Calculated properties

crystal	space group	system	functional	Debye temperature from elastic constants [K]
Al2SbAs	No. 25	3/3 SL	PET-MAD-S 1.6 (machine-learned potential)	323.0
TaNbTiCN2	Pm	1 + 1 superlattice	PET-OMAD-S (machine-learned potential)	576.9
Zn2GeSe2S2	No. 42	1/1 SL	PET-MAD-S 1.6+D3(BJ) (machine-learned potential)	283.4
GaAlS3	No. 9	-	PET-OMat-S (machine-learned potential)	326.3
HfNbO4	No. 4	-	MACE-MPA-0 (machine-learned potential)	425.6
CoNi3Al8	No. 12	-	MACE-MPA-0 (machine-learned potential)	462.2
Lu2Au2SnGe	No. 156	1/1 SL	PET-OMAD-S (machine-learned potential)	211.6
Au3CuSn2Sb2	No. 10	1/1 SL	PET-OMAD-S (machine-learned potential)	175.6